Compound & Space group & lab value & Theory & Electronic DOS in a window of about ±0.2 eV centered on the Fermi energy [states/eV per atom] & Average Fermi velocity [10⁵ m/s] & Voigt–Reuss–Hill shear modulus [GPa] & VRH-averaged elastic modulus E [GPa] & Elastic stiffness constant C11 [GPa] & Elastic stiffness constant C12 [GPa] \\
\hline
alpha-Ti & P63/mmc & shear modulus 42 GPa (α, 300 K), Young's modulus 105 GPa (293 K), C11 160 GPa (single crystal), C12 92 GPa (α, hexagonal close-packed, single crystal, 298 K, adiabatic) & r2SCAN meta-GGA & 0.908 & 3.146 & 56.11 & 145.6 & 197.9 & 82.94 \\